| crystal | symmetry | system | method | computed band-gap energy [eV] |
|---|---|---|---|---|
| In3Al2GaP3As3 | Cm | (010) face, 6.1 Å slab | MS2 | 0.63 |